{"formula": "CuAsO3", "sg": "R-3", "xc": "r2SCAN+D4", "ΔE_f [eV/atom]": -1.0}
{"formula": "RbMgAs", "sg": "#129", "xc": "HSE06", "theoretical band gap [eV]": 1.8}
{"formula": "CsSbSe2", "sg": "#14", "xc": "r2SCAN", "theoretical band gap [eV]": 1.6}
{"formula": "GaGePN4", "sg": "#146", "case": "point defect Fe_Ga", "xc": "r2SCAN, against HSE06's band edges", "acceptor transition level relative to the valence band maximum [eV]": 2.66, "energy depth of the deepest Fe-related level [eV]": 2.14}